DFT-r2SCAN run on zinc-blende InP in F-43m, B on In's site next to interstitial H, charge +1, C3v symmetry, local vibrational mode: the 4th highest of 10 finished: harmonic wavenumber = 401 cm-1, harmonic wavenumber (¹⁰B in place of ¹¹B at the defect's B) = 417 cm-1
finite-field PBEsol run on hydroxylated m-ZrO2(001) (7.5 μ-OH per nm²), those unreacted O-H bonds that were held in place (2 per cell) around the step O-H* + HfCl4 → O-HfCl3* + HCl, computational cell 1.1 nm² in area (remark: not checked against measurements; the product may have lower forms; each bond is taken as a local mode) finished: summed infrared intensity of their stretches (after the step, field normal to the surface) = 5 km/mol
HSE06 ΔSCF on r²SCAN+rVV10 geometries run on amorphous SiO2 slab with 2.1 –OSiMe3/nm² and 2.1 OH/nm² on its surface, O atom (in C2HF3O2; bonded to H and C; donating an H bond to O) of reacted CF3COOH (turned into C3H4F3O2 (with CH3 from the slab, on Si)), at a coverage of 0.69/nm² (remark: not checked against measurements; one small patch, and a learned potential made the glass; the surface is metastable, as it has a lower form; other products may be lower) finished: core-level O 1s binding-energy shift (relative to O bonded to H and C in gaseous CF3COOH) = -3.43 eV
PBEsol on HSE06 geometries run on alpha-Al2O3 in R-3c, Ca on Al's site next to a vacancy of O, charge +2, spin 1/2, about C1 symmetry, nucleus: Al with 6 O at 1.84 to 2.02 Å, 2.02 Å from the atom with the most spin finished: quadrupole coupling eQVzz/h of ²⁷Al = 2.51 MHz, net spin on the atom (in its Voronoi cell) = -0.004 electrons
DFT-r2SCAN run on amorphous In-Ga oxide (In:Ga = 1:5), Ga atom (bonded to 5 O; 2.58 Å from the defect) at interstitial H (charge -1; as a hydroxyl; nearest metals Ga at 2.6 Å, Ga at 2.6 Å, Ga at 2.7 Å, Ga at 2.8 Å and Ga at 3.0 Å) (remark: such values missed their lab check; a learned potential made the glass; metals trap two of the electrons, and in HSE06 such forms are almost never as stable as charge +1; includes a lasting rearrangement of the glass) finished: quadrupole coupling C_Q of ⁷¹Ga = 16.0 MHz, field-gradient asymmetry η = 0.28
PBEsol + Kubo-Greenwood run on Cu in Fm-3m, randomly distributed substitutional Pd on Cu sites, 5.8 defects per 100 lattice sites, static lattice, directionally averaged finished: residual resistivity = 4.3 μΩ cm, residual resistivity per defect concentration = 0.75 μΩ cm per % of sites
r²SCAN molecular dynamics run on hexagonal (wurtzite) ZnO(10-10), starting from the bare surface, with 2 F in place of O at 0.7 per nm², recoil ejection of Zn from the surface, kick along the outward normal to the Zn atom, which has 2 Zn-O and 2 Zn-F bonds to the surface and lies 1.36 Å below the highest atom, 1.34 nm² cell at 0 K, one trajectory after a recoil of 9.324 eV, the departing fragment being the kicked atoms with any ligands that hung on them, less any that have broken away finished: rise of the departing fragment (at 10.09 fs) = 0.51 Å, rise of the departing fragment (at 22.37 fs) = 1.04 Å, rise of the departing fragment (at 37.25 fs) = 1.55 Å, rise of the departing fragment (at 54.99 fs) = 2.06 Å, rise of the departing fragment (at 72.99 fs) = 2.50 Å, rise of the departing fragment (at 96.99 fs) = 3.05 Å
DFT-r2SCAN run on NbC in Fm-3m, Si migration by the interstitial mechanism finished: Bader charge of Si (at the transition state) = 2.27 e, magnetic moment of Si (at the transition state) = 0 μB, relaxation volume (at the transition state) = 19.6 Å³, shortest Si-C distance (at the transition state) = 1.75 Å, shortest Si-Nb distance (at the transition state) = 2.16 Å
r²SCAN ΔSCF on r²SCAN+rVV10 geometries run on Si(100)-(2×1) with one NH2 and one H coadsorbed on each dimer in a non-alternating arrangement along the row, Si atom (in SiH3; bonded to 3 H, and to N of the surface) of reacted Si2H6 (split into H5NSi (with NH2 from the slab, with no bond to the surface) and SiH3 (on Si)), at a coverage of 0.85/nm² (remark: its lab check passed, but had no case like this; other products may be lower) finished: core-level Si 2p3/2 binding energy (from the vacuum level of the adsorbate-free surface, calibrated to one measured line) = 105.41 eV, core-level Si 2p3/2 binding-energy shift (relative to the substrate's own line) = 2.16 eV, initial-state part of the Si 2p3/2 shift (relative to the substrate's own line) = -0.15 eV, final-state (screening) part of the Si 2p3/2 shift (relative to the substrate's own line) = 2.31 eV
DLPNO-CCSD(T)/CBS//B3LYP-D4 plus ωB97M-V/SMD solvation run on the aqueous oxidation of the Si-Si bond of SiF3-SiH2SiH3 (a cluster model of silicon) by H2O2, 3 further explicit waters, etchant at 1 mol/L, multistep oxidation (remark: this method missed its lab check; the change with temperature is unreliable) finished: log10 of the Eyring rate per bond in s⁻¹ (80 °C, 1 mol/L of etchant) = 2.2
DFT-PBEsol run on pristine Ir(111) slab, band of the Ti-N stretch of N bonded to two C and Ti (one mode per cell) at the reacting site after the step Ti(NMe2)4 → Ti(NMe2)3* + NMe2*, computational cell 1.0 nm² in area (remark: such values missed their lab check in r2SCAN+rVV10; the product may have lower forms) finished: harmonic wavenumber = 553 cm-1
DFT-r2SCAN run on amorphous InGaZnO_x (In/Ga/Zn molar ratio 1/1/2), O atom (bonded to 1 In and 2 Zn; to 2 In and 2 Zn without the defect; 3.56 Å from the defect) at an O vacancy holding one H (charge -1; as H on metal; the missing O was bonded to 2 In and 2 Zn; nearest metals Zn at 1.7 Å, Zn at 2.0 Å, In at 2.1 Å, In at 2.1 Å and In at 3.1 Å) (remark: such values missed their lab check; a learned potential made the glass; it may ionize in a larger cell; metals trap two of the electrons, and in HSE06 such forms are almost never as stable as charge +1) finished: quadrupole coupling C_Q of ¹⁷O = -3.85 MHz, field-gradient asymmetry η = 0.47